aqueous [BaF(H2O)7]⁺ (distorted dodecahedral, singlet) was studied in ωB97M-V/SMD//B3LYP-D4 with no outer waters, where its Ba–F Wiberg BO equals 0.05 and its max Wiberg BO for Ba–aqua bonds equals 0.04.